DFT results

Q: What does PW6B95-D3(BJ)//ωB97X-D3(BJ) give for the reactant complex of the gas-phase ligand exchange Rh(EtCp)(cod) + AlCl3 → Rh(cod)Cl + Al(EtCp)Cl2 (singlet; cod: 1,5-cyclooctadiene) (remark: not checked against measurements)?
A: The 298 K enthalpy referenced to the isolated reactants is -91.6 kJ mol⁻¹.

Q: What does DFT-r2SCAN give for the complex formed by substitutional phosphorus and substitutional aluminum (P_Ge–Al_Ge) in diamond-cubic Ge [Fd-3m] (at the measured lattice, charge 0, C3v symmetry, local vibrational mode: the highest of 3, shared by the defect's Al and P)?
A: The harmonic frequency is 397 1/cm and the harmonic frequency calculated in the 64-atom host supercell with one k-point is 401 1/cm.

Task: estimate the HSE06 on r2SCAN geometries result for Pd_i in a-SiN:H ([H] = 20 at.%) (ground-state site in each structural model, averaged over models) (remark: not checked against measurements; the glass is a bond-switching model; the guest binds to a flaw of the glass in some cells).
Answer: double donor level (+2/+1) above E_v 1.22 eV, donor level (+1/0) above E_v 1.88 eV and acceptor level (0/-1) above E_v 3.60 eV

Q: What does DFT-HSE06 give for N on O's site near the interface of amorphous Al2O3 on amorphous InGa3Zn2O8 (5.2 Å into the amorphous Al2O3 from interface 1, at a site bonded to 4 Al) (remark: one site in one model)?
A: The net spin polarization N↑ − N↓ in charge state +2 is 1 μB, the d(N–O), shortest bond of the N atom, q = +2 is 1.340 angstrom, the IAO-based partial atomic charge on N at total charge +2 is -0.35 e and the Hirshfeld spin on the main spin-bearing atom, N, q = +2 is 0.58 μB.

Task: estimate the DFT-r2SCAN result for an In atom (bonded to 5 O at 2.07 to 2.15 Å) in amorphous indium zinc oxide with an atomic In:Zn ratio of 5:1 (pristine structure from quench run 3) (remark: such values missed their lab check, which had only other elements; a learned potential made the glass).
Answer: nuclear quadrupole interaction constant C_Q(¹¹⁵In) 191 MHz and EFG asymmetry parameter η 0.24

Task: estimate the RPBE on rescaled r2SCAN geometries result for S at a vacancy trap on the Al sublattice of Ru2Al3 [I4/mmm] (lowest-energy Al site) (remark: not checked against measurements).
Answer: log10 of the vacancy concentration per host atom required to trap 50% of the S at 100 °C -58.8, log10 of the vacancy concentration per host atom required to trap 50% of the S at 400 °C -32.9 and log10 of the vacancy concentration per host atom required to trap 50% of the S at 800 °C -20.9

Task: estimate the r2SCAN+rVV10 result for Si2H6 on fluorinated rutile SnO2(110) (4.7 terminal F and 4.7 bridging F per nm²) (molecularly adsorbed at 0.78 per nm²) (remark: the gap nearly closes, so it's sensitive to the cell and method; at best metastable, as a reacted form is lower in r2SCAN+rVV10).
Answer: VL shift upon adsorption -0.33 eV

Task: estimate the DFT-r2SCAN result for an O atom (bonded to 4 In; 3.96 Å from the defect) at interstitial H (charge -1; as a hydroxyl; nearest metals In at 2.5 Å, In at 2.5 Å, In at 2.6 Å, In at 2.8 Å and In at 3.2 Å) in amorphous indium gallium oxide with an atomic In:Ga ratio of 3:1 (remark: such values missed their lab check; a learned potential made the glass; metals trap two of the electrons, and in HSE06 such forms are almost never as stable as charge +1; includes a lasting rearrangement of the glass).
Answer: electric quadrupole coupling constant C_Q of the O-17 nucleus -2.14 MHz and EFG asymmetry parameter η 0.67

Q: What does LAK ΔSCF on r2SCAN geometries give for the metal atom (of those within 4 Å) whose 1s level changes most at interstitial H (charge +1) in amorphous 3:1:2 indium-gallium-zinc oxide (remark: not checked against measurements; a learned potential made the glass; without the cell's charged background, about 0.2 eV higher per unit of positive charge; some sites aren't minima in HSE06; some sites include a lasting rearrangement of the glass)?
A: The mean shift in Ga 2p core-electron binding energy (ΔCEBE) across 7 sites where the atom is gallium, measured from that element's average in the defect-free film is -0.01 eV, the minimum Ga 2p core-level binding-energy shift over 7 Ga sites (relative to the Ga mean in the defect-free film) is -0.50 eV, the Ga 2p binding energy minus its mean over Ga atoms in the defect-free film, highest of 7 sites where the atom in question is Ga is 0.61 eV, the mean Ga 2p core-level binding-energy shift over the 4 sites bonded to 4 O (relative to the Ga mean in the defect-free film) is 0.00 eV, the mean Ga 2p core-level binding-energy shift over the 3 sites bonded to 5 O (relative to the Ga mean in the defect-free film) is -0.03 eV and the mean shift in In 3d core-electron binding energy (ΔCEBE) across 11 sites where the atom is indium, measured from that element's average in the defect-free film is 0.15 eV.

Q: What does rev-vdW-DF2//r2SCAN+rVV10 give for the reaction ZrI3* + F* + SiI4(g) → ZrI4* + SiFI3(g) at a top Zr atom (originally bonded to 6 F) on β-phase ZrF4(-111) (1.80 nm² surface cell) (remark: not checked against measurements)?
A: The energy change on ligand uptake is 0.51 eV.

Task: estimate the optB88-vdW//rev-vdW-DF2 result for H abstraction from N2H4* forming NH2NH* and H* on Ir(111) functionalized with 1.9 acac per nm² (1.61 nm² cell, acac: acetylacetonate) (remark: the same calculation in rev-vdW-DF2 missed its lab check on clean surfaces' barriers; the clean surface's cell may differ in width).
Answer: change in apparent activation energy relative to the clean surface, both measured from the gas phase 0.08 eV

Q: What does PBEsol ΔSCF on HSE06 geometries give for an As atom (bonded to 2 Ga at 2.39 to 2.48 Å and 1 Al at 2.56 Å; 4.8 Å from the defect's centre; 0.7 Å into the GaAs from the interface) at an As dangling bond (backed by two Ga and one Al) (charge -1; 0.7 Å into the GaAs from the interface) in a stack of As-terminated GaAs(001) capped with Al2O3 (remark: atoms' shifts narrowly missed their lab check; one small model of the interface)?
A: The As 3d XPS peak shift towards higher binding energy from the mean peak position inside defect-free GaAs is -0.85 eV, the ΔE_init(As 3d) relative to the mean binding energy inside defect-free GaAs is -0.87 eV and the As 3d final-state shift vs. the average peak position in the interior of the pristine GaAs is 0.02 eV.

Q: What does r2SCAN+rVV10 give for the etch step F2(g) → 2 F (together on a further Si), with the surface's Ge-Si and Si-F parted, and Ge-F formed (the first reaction of F2 near the Ge-Si back bond of (*Si)GeF3; once the site has reacted with 2 F2) on 2×1-reconstructed Si0.5Ge0.5(100) surface, one F per dimer atom (near the site: one Si atom starts bonded to Si at 2.35, Si at 2.37, Si at 2.37, Ge at 2.38 Å, 1.22 nm² cell) (remark: this method missed its lab check on barriers; another bond may react more easily; no saddle was found; one random arrangement of the alloy)?
A: The barrier height measured from the initial state of the reaction path is 0.00 eV.

Q: What does HSE06 on r2SCAN geometries give for a Zn atom (bonded to 4 O at 1.95 to 2.08 Å) in amorphous 1:4:1 indium-gallium-zinc oxide (pristine structure from quench run 3) (remark: such values missed their lab check; a learned potential made the glass; the sign means little, as η is near 1)?
A: The electric quadrupole interaction constant C_Q(⁶⁷Zn) is 21.2 MHz.

Task: estimate the r2SCAN with half a core hole result for an O atom (of a hydroxyl; neighbours Zn at 2.03 Å (which has 4 O), Zn at 2.07 Å (5 O), In at 2.35 Å (6 O); H at 0.970 Å; 0.97 Å from the defect) at interstitial H (charge +1; as a hydroxyl; nearest metals In at 2.5 Å, Zn at 2.5 Å, Zn at 2.5 Å, Ga at 2.8 Å and Zn at 3.1 Å) in am-InGaZnO4 (1 eV line broadening, absolute energy scale set by the measured peak of ZnO) (remark: not checked against measurements; a learned potential made the glass).
Answer: cross section at the 1st of 2 maxima in the O K-edge NEXAFS spectrum 1.44 Mb and O K-edge absorption cross section at the 2nd of 2 peaks 1.01 Mb

Task: estimate the DFT-r2SCAN result for a Zn atom (bonded to 5 O; to 4 O without the defect; 2.45 Å from the defect) at interstitial H (charge -1; as a hydroxyl; nearest metals Zn at 2.5 Å, Ga at 2.5 Å, Zn at 2.5 Å, Ga at 2.7 Å and Zn at 3.0 Å) in amorphous In-Ga-Zn oxide (In:Ga:Zn = 1:3:6) (remark: not checked against measurements; a learned potential made the glass; metals trap two of the electrons, and in HSE06 such forms are almost never as stable as charge +1; includes a lasting rearrangement of the glass; without the cell's charged background, about 0.2 eV higher per unit of positive charge; with the core hole its sign may differ).
Answer: initial-state chemical shift of the Zn 1s binding energy from its mean in the defect-free film -0.21 eV and Zn 1s binding energy shift in the initial-state approximation, relative to the same atom without the defect 0.08 eV

Q: What does RPBE//r2SCAN+rVV10 give for the reaction In* + 3 F* + 2 THF(g) → In vacancy + InF3(THF)2(g) at a top In atom (originally bonded to 6 F) on InF3(01-12) (1.17 nm² surface cell) (remark: not checked against measurements)?
A: The overall reaction energy per removed atom is 2.10 eV.

Q: What does HISS give for a Si dangling bond back-bonded to three O atoms near the interface of SiO2 on Si0.5Ge0.5(001) strained to Si (3.6 Å into the amorphous SiO2 from interface 2, total charge 0, reaction: Si-H + H2O → Si-OH + H2) (remark: one path at one site in one model; an end point may not be fully relaxed; not checked against measurements)?
A: The forward reaction barrier is 1.70 eV.

Q: What does rev-vdW-DF2 give for an ordered monolayer of the carboxylic acid C7HF5O2 (R-COOH → RCOO* + ½ H2, R = pentafluorophenyl) on bare Ru(0001) surface (areal density 3.97 nm⁻², 2-molecule supercell) (remark: not checked against measurements)?
A: The reaction energy per molecule relative to the uncoated surface and gas-phase molecules (negative = favorable) is -1.87 eV, the ΔE_rxn per unit area (vs uncoated surface + gas, negative if exothermic) is -7.4 eV/nm² and the surface work function prior to functionalisation is 5.35 eV.

Task: estimate the r2SCAN+rVV10 result for the ligand transfer F* + MoO2Cl2 → Cl* + MoO2FCl, which hands Cl to a top La atom (originally bonded to 9 F) on LaF3(0001) (1.33 nm² surface cell) (remark: other bonds change too).
Answer: reaction ZPE change, ΔZPE_rxn (separated products minus separated reactants) 0.01 eV

Q: What does r2SCAN+rVV10 give for a wurtzite-phase Al0.67Sc0.33N (0001) layer between two grounded Ti-terminated TiN (111) contacts (8 cation planes thick, ordered alloy with zigzag chains of the rarer cation, rock-salt TiN strained to fit the film, single domain, with Y in place of all the outermost cations at its top interface, polarized away from the top interface) (remark: not checked against measurements)?
A: The average out-of-plane polar off-centering of cations relative to anions in the bulk is 0.50 angstrom.

Task: estimate the DFT-r2SCAN result for Cr solute at the CSL-matched Cu(111)‖Ru(0001) interface (substitution at the Cu site under greatest compression, one solute per 0.72 nm², 13:12 surface-cell ratio, relative rotation 16.1°, Ru under -2.7% and -2.7% strain) (remark: not checked against measurements; an idealized interface, with no sites tried inside the Ru).
Answer: solute binding energy relative to a substitutional site in bulk Cu, negative if bound 0.08 eV

Q: What does HSE06 on r2SCAN geometries give for an H on metal at an O vacancy holding one H (charge +1) in am-Ga2O3 (remark: such values missed their lab check, which had only other elements; a learned potential made the glass; some sites include a lasting rearrangement of the glass)?
A: The ²H quadrupole coupling e²qQ/h (C_Q), average magnitude over 24 sites is 0.076 MHz, the smallest absolute ²H quadrupole coupling constant C_Q among 24 sites is 0.051 MHz, the maximum magnitude of the ²H quadrupolar coupling constant C_Q over 24 sites is 0.096 MHz, the standard deviation (1σ) of the magnitude of the ²H quadrupolar coupling constant C_Q over 24 sites is 0.010 MHz, the mean abs(C_Q) of ²H over 8 sites coordinated by 1 Ga is 0.079 MHz and the mean abs(C_Q) of ²H over 15 sites coordinated by 2 Ga is 0.075 MHz.

Task: estimate the B2GP-PLYP-D3(BJ)//ωB97X-D3(BJ) result for the gas-phase ion-pair formation e⁻ + LaCp2(SH) → LaCp2⁺ + SH⁻ + e⁻ (remark: not checked against measurements).
Answer: E_th (thermochemical, 0 K) 6.53 eV